Calculated properties

- β-MgCl₂: PBE+rVV10L polycrystalline shear modulus in the Voigt-Reuss-Hill approximation 10.43 GPa, modulus of elasticity (Hill average) 26.00 GPa, second-order elastic constant C11 68.31 GPa, second-order elastic constant C12 17.76 GPa, second-order elastic constant C13 4.21 GPa
- AuPtCd2Pb2 in F222: DFT (LDA) (remark: doubtful) N(E) within ~0.2 eV of EF 0.500 states/eV per atom
- Mo2AlN3 in Immm, at 8 GPa: DFT-PBEsol N(E) within ~0.2 eV of EF 0.284 states/eV per atom
- CdZnGa4O8 in F-43m, at 5 GPa: DFT-PBEsol theoretical VBM–CBM gap 2.13 eV
- trigonal VSnS₄ in #156: PBE+D3(BJ) ρ_calc 4.144 g cm⁻³, average nearest-neighbour interatomic distance 2.470 Å, lattice parameter along the a axis 3.473 Å, c-axis length 11.43 Å, average of the 3 shortest interatomic distances from the S site 2.470 Å
- trigonal ordered HfS₀.₂₅Se₁.₅Te₀.₂₅ in #156: PBE+D3(BJ) enthalpy of formation -1.31 eV per atom
- trigonal Ti₂NbN₃ in #164: PET-OMat-S (machine-learned potential) bulk modulus K 270 GPa
- hexagonal NbW₃S₈ in #187, (0001) plane strained biaxially by +2.4%, remaining dimensions unchanged: GFN1-xTB (tight binding) theoretical VBM–CBM gap 0.00 eV
- NbReS2Te2 in P-6m2, at 3 GPa: PBE+D3(BJ) lattice parameter along the a axis 3.327 Å, c-axis length 12.49 Å, ρ_calc 8.304 g cm⁻³, average nearest-neighbour interatomic distance 2.584 Å, smallest first-neighbour distance of rhenium 2.400 Å, longest Re bond length in the first coordination shell 2.400 Å
- tetragonal Fe₆CoPt in #123, uniaxially strained by -3.6% along [110]: DFT-PBEsol net magnetization 2.28 Bohr magnetons per atom
- L10 NiFe in P4/mmm: DFT (LDA) N(E) within ~0.2 eV of EF 0.744 states/eV per atom, average vF 3.827 10⁵ m/s, near-EF spin polarization -5.01 %, maximum site-projected spin moment 2.277 Bohr magnetons; vs experiment: Fe0.5Ni0.5 (alloy, Fm-3m): ordered moment 2.54 μB (single crystal, for Fe, 300 K, disordered, neutron scattering)
- tetragonal CoNi₂Ge₆ in #139, lattice fixed to that of CoNi₂Si₆: WC+SOC N(E) within ~0.2 eV of EF 0.253 states/eV per atom